Simulation summary

Within r2SCAN meta-GGA, intermetallic V3Mo5 (space group P4/mmm, tetragonal) (at 4 GPa) is found to have a wavenumber of the lowest-lying optical phonon at the Brillouin zone centre (negative if imaginary) of 69.47 1/cm. Within HSE06 hybrid DFT, cesium aluminum chloride (Cs2AlCl5) (space group P4/mmm, tetragonal) is found to have a wavenumber of the lowest-lying optical phonon at the Brillouin zone centre (negative if imaginary) of -123.1 1/cm. rubidium lithium gallium sulfide (RbLiGa2S4) (space group I-4, tetragonal) ((100) biaxial strain, ε = +1%) was studied in HSE06 hybrid DFT, where its wavenumber of the lowest-lying optical phonon at the Brillouin zone centre (negative if imaginary) equals 47.29 1/cm. barium strontium antimonide (Ba2SrSb2) (space group P-3m1, trigonal) was studied in r2SCAN meta-GGA, where its wavenumber of the lowest-lying optical phonon at the Brillouin zone centre (negative if imaginary) equals 59.62 1/cm, its mean κ_lat (T = 300 K) equals 0.954 W/(m K), its 300 K lattice thermal conductivity (LTC) transverse to the c axis equals 0.911 W/(m K), its lattice thermal conductivity κL along c at 300 K equals 1.040 W/(m K) and its isotopically pure lattice thermal conductivity κ_pure at 300 K, averaged over x, y and z equals 0.955 W/(m K). Within r2SCAN meta-GGA, radium strontium oxide (Ra4SrO5) (space group I4/m, tetragonal) is found to have a wavenumber of the lowest-lying optical phonon at the Brillouin zone centre (negative if imaginary) of -64.38 1/cm, a ⟨ε∞⟩ of 3.922, a n_avg (long-wavelength limit, mean over directions) of 1.980 and a ne − no of 0.004. Within DFT (PBEsol), c-TiS2 is found to have a wavenumber of the lowest-lying optical phonon at the Brillouin zone centre (negative if imaginary) of 76.07 1/cm. Within PET-OMAD-S (machine-learned potential), cadmium mercury zinc sulfide (CdHgZn2S4) (space group P-42m, tetragonal) (+3.6% shear, axes [110] and [001]) is found to have a wavenumber of the lowest-lying optical phonon at the Brillouin zone centre (negative if imaginary) of 41.17 1/cm. MgSeO4 (space group I-4, tetragonal) was studied in PET-OMAD-S (machine-learned potential), where its wavenumber of the lowest-lying optical phonon at the Brillouin zone centre (negative if imaginary) equals 103.4 1/cm. SC16 GaAs ((111) biaxial strain, ε = +2.25%) was studied in CHGNet 0.3.0+D3(BJ) (machine-learned potential), where its wavenumber of the lowest-lying optical phonon at the Brillouin zone centre (negative if imaginary) equals 44.49 1/cm. Ni6AgSb (space group P-6m2) (on the lattice of Ni6InSb) was studied in DFT (PBEsol), where its wavenumber of the lowest-lying optical phonon at the Brillouin zone centre (negative if imaginary) equals 88.78 1/cm. PtSSe (space group P-3m1, trigonal) was studied in HSE06+D3(BJ) (remark: doubtful: it relaxed to a cell whose proportions differ from the given one's by over 8%), where its wavenumber of the lowest-lying optical phonon at the Brillouin zone centre (negative if imaginary) equals 47.81 1/cm. lanthanum magnesium zinc nitride (La2MgZnN) (space group P4/mmm, tetragonal) (at 1.5 GPa) was studied in DFT (PBEsol), where its wavenumber of the lowest-lying optical phonon at the Brillouin zone centre (negative if imaginary) equals 50.10 1/cm. GeC (space group Imm2, orthorhombic) was studied in GFN1-xTB (tight binding), where its wavenumber of the lowest-lying optical phonon at the Brillouin zone centre (negative if imaginary) equals 148.2 1/cm. titanium hafnium tantalum germanide (TiHfTaGe6) (space group P2, monoclinic) was studied in r2SCAN meta-GGA, where its wavenumber of the lowest-lying optical phonon at the Brillouin zone centre (negative if imaginary) equals 83.61 1/cm. Within r2SCAN+D3(BJ), LuHBr (space group R-3m, rhombohedral) (fixed LuHCl cell) is found to have a wavenumber of the lowest-lying optical phonon at the Brillouin zone centre (negative if imaginary) of 65.02 1/cm. Within r2SCAN meta-GGA, Sc2SiO5 (space group Cmc21, orthorhombic) is found to have a wavenumber of the lowest-lying optical phonon at the Brillouin zone centre (negative if imaginary) of 134.1 1/cm.